Crystal	Symmetry	Case	Theory	Remark	Electron band mass [m₀]
C₁₈H₁₂P₄	P1̄	-	HLE17	doubtful	1.84
K₂PdHg₂Cl₈	C2/m	-	PBEsol	doubtful	1.42
CaAt2	P-3m1	+3% biaxial strain in the (0001) plane, other dimensions held	r²SCAN+rVV10	-	0.22
MgPb₂ZnS₄	I4̄	-	PBEsol	doubtful: the cell's symmetry or starting geometry may have kept it from a lower structure	0.48
Pb2MgSe3	Immm	+1% biaxial strain in the (001) plane	EV93	doubtful	0.24
MgZrSe2	P63/mmc	-	r2SCAN	-	0.59
K₂PdS₂	Cmc2₁	-	r2SCAN	-	0.80
C₁₀H₁₄O₄Pt	P1̄	external pressure of 1.5 GPa	r²SCAN+D3(BJ)	-	2.37
sodium hexafluoroaluminate	I4/mmm	-	HSE06	-	0.63
SrGaBO₄	Pnma	-	r2SCAN	-	0.44
Cs₂HfF₄Br₂	C2/m	-	TM	doubtful: it relaxed to a cell whose proportions differ from the given one's by over 8%	2.10
K₄HClBr₂	P2/m	-	HSE06	doubtful	0.81